PBEsol run on ordered Cs₀.₅Rb₀.₅K₀.₂₅Na₀.₇₅S (space group Fmm2, orthorhombic) finished: heat of formation = -1.08 eV per atom
PBEsol run on Be2 Hg1 S2 Te1 (space group P3m1, trigonal) finished: heat of formation = -0.48 eV per atom
PET-OMat-S (machine-learned potential) run on 2H-zinc monosulfide, +1.5% uniaxial strain along [1-100] finished: elastic strain energy = 1.369 meV/atom, uniaxial stress (tension positive) = 1.424 GPa
MACE-MPA-0 (machine-learned potential) run on Al5 Pt2 Rh3 (space group P4/mmm, tetragonal) (remark: doubtful: the cell is unstable against strain in DFT) finished: C44 = 88.69 GPa, Poisson's ratio νH in the Hill approximation = 0.394